1. Si(001)-(2×1):H surface, apart from the reacting sites, reaction Si2H5* + H* → SiH2* + SiH4(g) (elimination from an adsorbed fragment; the group's SiH3 leaves with the other site's H, and its Si atom bonds to that site) at the two atoms of one dimer (Ge-Si2H5 and Ge-H), surface supercell of 2.36 nm²: r²SCAN+rVV10 (remark: not checked against measurements; a lower path may exist) ΔE‡ 2.32 eV, reverse barrier from the adsorbed products 1.36 eV, overall barrier height, largest energy difference between any state and a later, higher one, counting desorption 2.32 eV